Simulation summary

r²SCAN run on Ge at the Σ17 (410) symmetric tilt grain boundary ([001] tilt axis) in fcc Cu, replacing Cu at the most compressed boundary site, coverage of one solute atom per 0.79 nm² (remark: this method missed its lab check) finished: dopant or impurity segregation energy, bulk Cu substitutional site as zero (negative if trapped) = -0.18 eV
r²SCAN run on Re at the Cu/TaN coincidence phase boundary, (111) plane of Cu against the Ta-terminated (0001) plane of WC-type TaN, substituting on the most open Cu site, one solute atom per 0.66 nm², matched at 4:3 surface cells, rotated by 30°, TaN strained by -0.6% and -0.6% (remark: not checked against measurements; an idealized interface, with no sites tried inside the TaN) finished: dopant or impurity segregation energy, bulk Cu substitutional site as zero (negative if trapped) = -1.37 eV
r²SCAN+rVV10 run on Si at the Cu(111)/h-BN interface (coherent, 2 BN layers), solute at the most compressed of the Cu sites, 0.66 nm² of interface per solute, matching 1:1 surface unit cells, rotated 0°, BN at 0.7% and 0.7% strain (remark: not checked against measurements; an idealized interface, with no sites tried inside the BN) finished: dopant or impurity segregation energy, bulk Cu substitutional site as zero (negative if trapped) = 0.13 eV
r²SCAN run on Ta at the coincidence interface of Cu(111) with Ta-terminated trigonal Ta2N(0001), Cu-site substitutional solute 3.2 Å off the interface plane, 1 solute per 0.72 nm², 13:9 surface-cell ratio, 13.9° in-plane rotation, Ta2N under -1.2% and -1.2% strain (remark: not checked against measurements; an idealized interface, with no sites tried inside the Ta2N) finished: dopant or impurity segregation energy, bulk Cu substitutional site as zero (negative if trapped) = -0.29 eV